DFT results

crystal; symmetry; system; theory; remark; result
Ga2Co21B6; Fm-3m, #225; P_B center, site fraction 1/6; r2SCAN; -; "DOS near EF (about ±0.4 eV) 0.901 states/eV per atom; spin polarisation of the electronic states near the Fermi level -56.38 %; total spin magnetic moment of the cell 26.06 μB; largest on-site spin moment 2.079 μB"
Cd3ZnS3Se; Cm; (010) surface, 8.1 Å film; r2SCAN+D3(BJ); -; ionisation energy 6.3 eV
HfIn2; Cmmm; (010) surface, 13.5 Å film; r2SCAN; -; "average nearest-neighbour interatomic distance 3.020 Å; film thickness measured between the outermost atomic centers 11.90 Å; closest atom–atom distance 2.957 Å"
MoTaSe3Te; Pmm2, #25; V_Mo^{0} center (next to 4 Se and 2 Te), calculated in a cell of 24 atoms; r2SCAN; doubtful: the cells may differ in a second way, such as a distortion that only some of them made, so their differences needn't come from the stated change; DOS near EF (about ±0.4 eV) 0.391 states/eV per atom
fluorite-type PtSn2; Fm-3m; Sb substituting for Sn, 1 in 16; r2SCAN; -; DOS near EF (about ±0.4 eV) 0.355 states/eV per atom
VTi3Si2Ge2; Pmmm, #47; neutral vanadium-on-titanium antisite defect (site 2 of 3), calculated in a cell of 32 atoms; mBEEF; -; DOS near EF (about ±0.4 eV) 0.595 states/eV per atom
ordered Hg0.5Zn0.5Se; I-42d, #122; Ga_Zn center, site fraction 1/8; HSE06; -; "calculated largest eigenvalue gap in the neighborhood of the Fermi level 0.789 eV; calculated energy of the lowest unoccupied state relative to the highest occupied state 0.000 eV"
PbHfO3; C2/m; (110) surface, 14.9 Å film; rev-vdW-DF2; -; ionisation energy 5.0 eV
Ti3In; Pm-3m; -; TM; -; DOS near EF (about ±0.4 eV) 1.302 states/eV per atom
Zn2AuCaGe; I4mm, #107; Ge_Au^{0} center, calculated in a cell of 25 atoms; r2SCAN; -; "avg. 1NN radial relaxation around the defect (+ outward, − inward) -0.003 Å; maximum host-atom displacement 0.072 Å"
ordered Zr1.5Ti1.5V2Si3; Amm2, #38; neutral vanadium interstitial, vs. pure elements, 32 atoms/cell; r2SCAN; -; formation enthalpy 2.4 eV
In3PdRh2Mg3; P-62m, #189; -; r2SCAN; -; "cell parameter a 7.592 Å; c-axis lattice parameter 3.189 Å"
InAu12Mg3; P4/mmm, #123; V_Au^{0} center (site 5 of 5), calculated in a cell of 32 atoms; vdW-DF2; -; DOS near EF (about ±0.4 eV) 0.302 states/eV per atom
HfMnSb2; P-3m1, #164; -; r2SCAN; -; "DOS near EF (about ±0.2 eV) 0.422 states/eV per atom; mean Fermi velocity ⟨vF⟩ 6.122 10⁵ m/s; spin polarisation of the electronic states near the Fermi level 5.91 %; largest on-site spin moment 3.699 μB"
half-Heusler TiPtGe; F-43m; Rh substituting for Ge, 1 in 8; r2SCAN; -; "cell parameter a 5.960 Å; mean dopant–neighbour distance over the 4 closest atoms 2.652 Å; volume change per atom 0.641 %"
TaSn2; P3112; neutral Ta-on-Sn antisite, 27-atom cell; r2SCAN; -; DOS near EF (about ±0.4 eV) 0.407 states/eV per atom
GaTa3C; Cmcm, #63; -; HSE06; -; DOS near EF (about ±0.4 eV) 0.293 states/eV per atom
Ga2CuAgSe4; Amm2, #38; -; revTPSS; -; cell volume per atom 23 Å³ per atom
ordered YAs0.25Sb0.75; Cmmm, #65; Sn_As center, site fraction 1/4; PBEsol; -; energy of substitution 1.8 eV
FeRuTi6; -; thin (100)-oriented layer, thickness ≈ 11 Å, indexed as {110} in the underlying tetragonal cell, Mn substituted for the outermost Fe; AM05; -; DOS near EF (about ±0.2 eV) 1.166 states/eV per atom
Al6GaYN8; P-42m, #111; Sc_Y center, site fraction 1/4; PET-OMat-S (machine-learned potential); -; energy of substitution -1.1 eV
Ti3Te2Se2; Pm; -; MACE-MPA-0 (machine-learned potential); -; formation energy -1.0 eV atom⁻¹
ThIr2Ge2; Cmme; -; r2SCAN; -; DOS near EF (about ±0.4 eV) 0.466 states/eV per atom
InOsO4; P21/c, #14; -; LDA; -; magnetic moment 0.0 μB/atom
Ga2Ni5Sb(100); I4/mmm, #139; 3.7 Å thick; PBEsol; doubtful: the average over energy may be far from the value at the Fermi level itself, and can even change the other way; DOS near EF (about ±0.2 eV) 0.606 states/eV per atom
Rh3La2Ge; P63/mmc, #194; Sb_Ge center, site fraction 1/6; vdW-DF-C09; -; DOS near EF (about ±0.4 eV) 0.670 states/eV per atom
AlGa6P3As4; Imm2, #44; -; r2SCAN; -; "cell parameter a 3.942 Å; b 3.942 Å; c-axis lattice parameter 39.03 Å"
Bi2CaO4; C2/m, #12; -; SOGGA; doubtful: it includes the strain energy of another functional's geometry; formation energy -1.8 eV atom⁻¹
AgCuPt3W; I4/mmm, #139; -; LDA; -; calculated Eg 0.0 eV
Bi3Ga3Sc10; P-62m, #189; V_Bi^{0} center, vs. pure elements, 32 atoms/cell; r2SCAN+rVV10; -; formation enthalpy 3.4 eV
BaBeAsH; P3m1; -; PBEsol; -; calculated Eg 1.4 eV
TaTiAlO6; P42nm, #102; V_Al^{0} center, vs. pure elements, 36 atoms/cell; TM; doubtful: it includes the strain energy of another functional's geometry; formation enthalpy 12.1 eV